First-principles data

## intragranular diffusion of Zn in bulk Ru
r2SCAN results
remark: this method missed its lab check
relative stability of substitutional Zn (energy above the lowest-energy Zn state there): 0.00 eV
substitutional zinc–ruthenium vacancy pair energy relative to the most stable zinc state there: 2.55 eV